DFT results

N on O's site next to P on Si's site in alpha-quartz SiO2 (P3221) (charge +1, C1 symmetry) was studied in RPBE at r2SCAN's lattice, where its average distance between the defect P atom and 3 neighboring O atoms equals 1.558 angstrom and its bond length r(N–P) in the defect centre equals 1.622 angstrom.